DFT results

freestanding (100)-oriented cubic Fm-3m ZrO2 thin film with a thickness of 2 cation layers, clean surface, symmetry-constrained; one-shot HSE06 on r²SCAN+rVV10 orbitals and geometries (remark: this method missed its lab check; keeps its phase only while its symmetry is held; the k-mesh can miss a band edge); ionisation energy (from the bulk band edge, mean of both faces): 9.16 eV
a free-standing (010) film of 6 cation layers cut from monoclinic (P21/c) Hf0.5Zr0.5O2, Hf and Zr in alternate planes, at +3% biaxial strain, bare; r²SCAN+rVV10 (remark: not checked against measurements; the k-mesh can miss a band edge); ionisation energy (face with the higher vacuum level): 7.91 eV; ionisation energy (face with the lower vacuum level): 7.84 eV; electron affinity (face with the higher vacuum level): 3.94 eV; electron affinity (face with the lower vacuum level): 3.86 eV; calculated band gap (counting any surface states): 3.97 eV
unsupported (111) nanosheet comprising 5 cationic layers of orthorhombic Pca21-HfO2, Ps along c, 2 × (OH⁻ on the + face, H⁺ on the − face) adsorbed per cell of area 45 Å²; r²SCAN+rVV10 (remark: the same calculation in HSE06 missed its lab check; sensitive to the arrangement of H; the k-mesh can miss a band edge); ionisation energy (from the bulk band edge, polarization's positive face): 5.62 eV; ionisation energy (from the bulk band edge, polarization's negative face): 5.56 eV
a free-standing (110) film of 4 cation layers cut from rutile (P42/mnm) TiO2, 2×1 cell, with 2 HCl taken up on each face per 38 Å² cell; one-shot HSE06 on r²SCAN+rVV10 orbitals and geometries (remark: not checked against measurements; sensitive to the arrangement of H; the k-mesh can miss a band edge); ionisation energy (mean of both faces): 8.27 eV